With r2SCAN+rVV10, we obtain for ThCr2Si2-type BaPd2As2 a net magnetic moment μ of 0.00 μB/atom.
With r²SCAN, we obtain for ZrTiN (#74) a net magnetic moment μ of 0.00 μB/atom.
Calculations on Li4Al3Ge3O12I (P-43n) with r²SCAN yield a net magnetic moment μ of 0.00 μB/atom.
With r²SCAN, we obtain for YRhGa (Pnma) a net magnetic moment μ of 0.00 μB/atom.